According to G0W0 from r²SCAN + r²SCAN relaxation energies, Ni_{i} in Ta3N5 in Cmcm (remark: a lower state may be missing; less sure for a partly filled d or f shell; a charge may not be stable; not converged with the cell's size; not checked against measurements) has a (+4/+3) charge transition level above the VBM of -0.05 eV.
According to HSE06, P_{i} in α-SnO (remark: a further charge may be stable; a lower state may be missing; this method missed its lab check) has a maximum stable charge state, q_max of 0.00 e and a lowest stable defect charge state of -1 e.
According to transition-state theory on ωB97M(2)//PBE0-D3(BJ), the gas-phase reaction Se(SiMe3)2 + H2O → Se(SiMe3)(OH) + SiHMe3 (remark: not checked against measurements; the barrier from the reactants' complex may be much higher) has a base-10 logarithm of the per-molecule reaction rate in s⁻¹ at 200 °C and p(co-reactant) = 100 Pa of -41.2, a base-10 logarithm of the per-molecule reaction rate in s⁻¹ at 300 °C and p(co-reactant) = 100 Pa of -33.5 and a base-10 logarithm of the per-molecule reaction rate in s⁻¹ at 400 °C and p(co-reactant) = 100 Pa of -28.0.
According to r²SCAN+rVV10, one Sr atom on a free-standing graphene monolayer with a divacancy and 4 substitutional O at its rim (transition state for permeation through the layer) (remark: the spin state depends on the k-mesh; the highest hop lies on one face, not in the crossing) has a Sr magnetic moment (Hirshfeld) of 0.06 Bohr magnetons and a net magnetic moment (spin) of 1 Bohr magnetons.